Q: What does GGA-PBEsol give for LaF3 (Pm-3m)?
A: The computed bandgap energy is 6.95 eV.
As measured, LaF3 (P-3c1) has a band gap of 9.7 eV.

Q: What does GGA-PBEsol give for beta-cristobalite SiO$_{2}$ (Fd-3m, no. 227)?
A: The electron band mass is 0.59 m_0.
Measurements on SiO2 (amorphous) find an electron mass of 0.5 m_e (film, tunnelling effective mass, thermally grown thin oxide, Fowler-Nordheim tunnelling).

Task: estimate the GGA-PBE result for Hf$_{2}$InSc$_{2}$N$_{5}$ (R-3m, no. 166) (at 6 GPa).
Answer: average volume per atom 12.6 Å³/atom

Q: What does optB88-vdW give for a nanosheet of ZrO$_{2}$?
A: The E$_{vac}$ − E$_{CBM}$ is 3.68 eV.

Q: What does GGA-PBEsol give for Sc$_{4}$YN$_{5}$ (C2/m, no. 12)?
A: The formation energy is -1.99 eV/atom.

Q: What does PBE+D3(BJ) give for PtTaS$_{4}$ (P2/m, no. 10) (on the lattice of TaPtSe4)?
A: The near-Fermi-level density of states (DOS, window half-width ≈ 0.2 eV) is 0.544 states/eV per atom.

Task: estimate the GGA-PBEsol result for a nanosheet of PbTe.
Answer: computed direct band gap 1.105 eV

Q: What does SevenNet-l3i5 (machine-learned potential) give for Ga$_{2}$AgLi (Fm-3m, no. 225) (remark: without LO-TO splitting)?
A: The highest Γ-point phonon frequency is 238 cm^-1.